MoCr4In in F-43m by HSEsol -> cell volume per atom 12.9 Å3/atom
WS3 in Pm-3m, +1% uniaxial strain along [111] by r2SCAN (remark: doubtful: the k-mesh, or the interpolation on it, may be too coarse) -> cell volume per atom 25.5 Å3/atom